Calculated properties

| crystal | space group | system | theory | remark | result |
|---|---|---|---|---|---|
| 4H-silicon carbide | - | Co_{Si} center, 4H polytype, charge -2, spin 3/2, on the hexagonal site of Si, about C3v symmetry, nucleus: C with 4 Si at 1.87 to 1.91 Å, 4.78 Å from the atom with the most spin, mean of 3 alike | HSE06 | - | isotropic ¹³C hyperfine coupling constant 1.46 MHz; ¹³C anisotropic hyperfine parameter b (A∥ = a + 2b) 0.24 MHz; Voronoi atomic spin population ρ 0.004 electrons; integrated s spin density inside the atomic PAW sphere 0.001 electrons; integrated p spin density inside the atomic PAW sphere 0.001 electrons |
| C | Fd-3m | interstitial C next to interstitial C, charge -1, spin 1/2, about C1 symmetry, nucleus: C with 4 C at 1.49 to 1.58 Å, 4.11 Å from the atom with the most spin | r2SCAN on HSE06 geometries | in a test radical the isotropic part was over 25% off the all-electron value | isotropic ¹³C hyperfine coupling constant 55.7 MHz; ¹³C anisotropic hyperfine parameter b (A∥ = a + 2b) 4.13 MHz |